Calculated properties

| Compound | Space group | Case | Theory | Remark | Result |
|---|---|---|---|---|---|
| monoclinic As₂SeS₂ | #14 | self-trapped hole (STH) | r2SCAN+rVV10 | no self-trapped carrier was found | trapping energy 0.00 eV |
| α-quartz-type GaAsO₄ | - | electron trapped by its own lattice distortion | DFT (r2SCAN) | no self-trapped carrier was found | trapping energy 0.00 eV |
| triclinic C₉H₈O₄S | #2 | self-trapped hole (STH) | r2SCAN+rVV10 | no self-trapped carrier was found | trapping energy 0.00 eV |
| monoclinic BaSc₂Si₃O₁₀ | #11 | self-trapped hole (STH) | DFT (r2SCAN) | - | trapping energy 0.95 eV; level above valence band 2.29 eV; distortion energy 1.34 eV; hopping barrier 0.41 eV |
| monoclinic Mg₂Cd₂Te₃Se | #5 | electron trapped by its own lattice distortion | r2SCAN+rVV10 | no self-trapped carrier was found | trapping energy 0.00 eV |
| B-Ta₂O₅ | - | electron trapped by its own lattice distortion | DFT (r2SCAN) | no self-trapped carrier was found | trapping energy 0.00 eV |
| monoclinic PtI₃ | #15 | self-trapped hole (STH) | r2SCAN+rVV10 | no self-trapped carrier was found | trapping energy 0.00 eV |
| gurimite (Ba₃V₂O₈) | - | self-trapped hole (STH) | DFT (r2SCAN) | - | trapping energy 0.68 eV; level above valence band 2.14 eV; distortion energy 1.46 eV; hopping barrier 0.12 eV |
| thortveitite-type Sc₂Ge₂O₇ | - | electron trapped by its own lattice distortion | DFT (r2SCAN) | The perfect crystal gains by a distortion that a defect or a carrier set off in another calculation, so it is probably unstable at 0 K, and these numbers are for the undistorted form | trapping energy 1.15 eV; level below conduction band 3.70 eV; distortion energy 2.46 eV; hopping barrier 1.15 eV |
| orthorhombic Ba₄AgAuO₆ | #63 | electron trapped by its own lattice distortion | DFT (r2SCAN) | - | trapping energy 0.78 eV; level below conduction band 1.73 eV; distortion energy 0.95 eV; hopping barrier 0.40 eV |
| tetragonal As₂O₅ | #92 | self-trapped hole (STH) | DFT (r2SCAN) | - | trapping energy 0.80 eV; level above valence band 2.04 eV; distortion energy 1.24 eV; hopping barrier 0.03 eV |
| triclinic Bi₂₅GaO₃₉ | #1 | electron trapped by its own lattice distortion | DFT (r2SCAN) | - | trapping energy 0.08 eV; level below conduction band 1.10 eV; distortion energy 1.02 eV |
| rhombohedral BaTiO₃ | #160 | electron trapped by its own lattice distortion | DFT (r2SCAN) | - | trapping energy 0.27 eV; level below conduction band 0.91 eV; distortion energy 0.64 eV |
| monoclinic Cs₂I₄O₁₁ | #14 | electron trapped by its own lattice distortion | DFT (r2SCAN) | - | trapping energy 1.68 eV; level below conduction band 3.49 eV; distortion energy 1.81 eV; hopping barrier 0.70 eV |
| perovskite KMgF3 | Pm-3m | self-trapped hole | DFT (r2SCAN) | - | trapping energy 1.33 eV; level above valence band 4.05 eV; distortion energy 2.72 eV; hopping barrier 0.08 eV |
| tetragonal BeCN₂ | #122 | electron trapped by its own lattice distortion | DFT (r2SCAN) | - | trapping energy 1.07 eV; level below conduction band 3.08 eV; distortion energy 2.01 eV; hopping barrier 0.64 eV |
| orthorhombic Ca₂Al₂Sn₂O₉ | #60 | electron trapped by its own lattice distortion | DFT (r2SCAN) | no self-trapped carrier was found | trapping energy 0.00 eV |
| α-SrCN2 | Pnma | self-trapped electron | DFT (r2SCAN) | - | trapping energy 0.48 eV; level below conduction band 2.81 eV; distortion energy 2.33 eV |
| triclinic Rb₂In₂(Te₄O₁₀)(TeO₃)₂ | #2 | electron trapped by its own lattice distortion | DFT (r2SCAN) | - | trapping energy 0.76 eV; level below conduction band 2.16 eV; distortion energy 1.40 eV; hopping barrier 0.11 eV |
| monoclinic YScSe₃ | #12 | self-trapped hole (STH) | r2SCAN+rVV10 | no self-trapped carrier was found | trapping energy 0.00 eV |
| skutterudite IrP₃ | - | electron trapped by its own lattice distortion | DFT (r2SCAN) | no self-trapped carrier was found | trapping energy 0.00 eV |
| cubic Lu₃Ga₅O₁₂ | #230 | self-trapped hole (STH) | DFT (r2SCAN) | - | trapping energy 0.48 eV; level above valence band 1.89 eV; distortion energy 1.41 eV |
| monoclinic Ir₃Si₅ | #14 | self-trapped hole (STH) | DFT (r2SCAN) | no self-trapped carrier was found | trapping energy 0.00 eV |
| monoclinic NdEr₃S₆ | #11 | electron trapped by its own lattice distortion | DFT (r2SCAN) | no self-trapped carrier was found | trapping energy 0.00 eV |
| monoclinic MgZn₂Se₃ | #9 | self-trapped hole (STH) | DFT (r2SCAN) | no self-trapped carrier was found | trapping energy 0.00 eV |
| tetragonal GaAlSb₂ | #115 | self-trapped hole (STH) | r2SCAN+rVV10 | no self-trapped carrier was found | trapping energy 0.00 eV |
| orthorhombic BaHfF₆ | #67 | electron trapped by its own lattice distortion | DFT (r2SCAN) | - | trapping energy 1.53 eV; level below conduction band 3.22 eV; distortion energy 1.69 eV; hopping barrier 0.46 eV |
| triclinic AgZn₃GaS₅ | #1 | electron trapped by its own lattice distortion | DFT (r2SCAN) | no self-trapped carrier was found | trapping energy 0.00 eV |
| monoclinic Cu₂CdSiSe₂S₂ | #5 | electron trapped by its own lattice distortion | DFT (r2SCAN) | no self-trapped carrier was found | trapping energy 0.00 eV |
| AgBiSCl2 | Cmcm | self-trapped hole | DFT (r2SCAN) | - | trapping energy 0.19 eV; level above valence band 0.62 eV; distortion energy 0.43 eV |
| triclinic Ge₇Si₂₅ | #1 | self-trapped hole (STH) | DFT (r2SCAN) | no self-trapped carrier was found | trapping energy 0.00 eV |
| tetragonal Al₂MoO₆ | #136 | electron trapped by its own lattice distortion | DFT (r2SCAN) | - | trapping energy 0.27 eV; level below conduction band 1.01 eV; distortion energy 0.74 eV; hopping barrier 0.21 eV |